Simulation summary

Compound & Symmetry & Functional & Result \\
\hline
Nb5Ge3 & I4/mcm & DFT-r2SCAN & first-neighbor distance r(Ge–Ge) 2.54 Å; Nb–Ge nearest-neighbor distance 2.60 Å \\
Sc3RhSi3 & C2/m & DFT-r2SCAN & bulk elastic modulus 122 GPa \\
LiRuPdSi & F-43m & DFT-r2SCAN & unscreened Drude plasma frequency ħω_p 6.14 eV; lowest-energy plasmon 19.70 eV; plasmonic FOM (−Re ε/Im ε) at 633 nm 0.20; absorptance averaged over the solar spectrum in the opaque limit 41 %; luminous transmittance of a 10 nm thick film 29 %; ⟨ε$_{2}$^inter⟩ (800–2500 nm) 17 \\
monoclinic KUCl$_{4}$ & C2/c & r2SCAN+U & local magnetic moment on U 2.63 μB \\
orthorhombic Lu$_{2}$Ni$_{3}$Si$_{5}$ & Ibam & DFT-r2SCAN & ρλ along the worst axis 33.7 ×10⁻¹⁶ Ω m² \\
Ba2PdGa5 & Cmcm & DFT-r2SCAN & imaginary part of the interband dielectric function at 3 eV 16; imaginary part of the interband dielectric function at 5 eV 5.3 \\
BaVS3 & Cmc21 & r2SCAN shifted to the HSE06 gap & RI (long-wavelength limit) 2.68; optical permittivity ε$_{opt}$ 7.18; real part of the complex refractive index at 589 nm 3.25; birefringence Δn at long wavelengths 0.248; refractive-index anisotropy at 589 nm 0.820; photon energy hν at the 1 per micron onset of direct absorption 1.96 eV \\
orthorhombic NaEuPd$_{2}$Sn$_{4}$ & Amm2 & DFT-r2SCAN & average volume per atom 23.3 Å³ per atom \\